Simulation summary

DFT (r2SCAN) gives ScCo₂B₂C (I4/mmm) a mean Sc Bader volume of 9.8 Å³, a mean Co Bader volume of 11.3 Å³, a mean B Bader volume of 6.6 Å³ and a mean C Bader volume of 14.2 Å³.